Simulation summary

ZrRuN (space group #129) by PBE → net magnetic moment μ 0.15 Bohr magnetons per atom
B2 ZrOs by PBEsol (remark: without LO-TO splitting) → ω<sub>max</sub>(Γ) 187 cm^-1